According to r2SCAN+SOC, an Ag-on-Rh substitution (Ag<sub>Rh</sub>) (9-fold site) in Rh1 Sn1 Zr1 in P-62c (1 in every 12 substituted) has a DOS within ~0.4 eV of E<sub>F</sub> of 0.376 states/eV per atom.

At the DFT (PBEsol) level, Bi substituting for Ti in B11 TiAu in P4/nmm (1 in 16) shows a DOS within ~0.4 eV of E<sub>F</sub> of 0.592 states/eV per atom.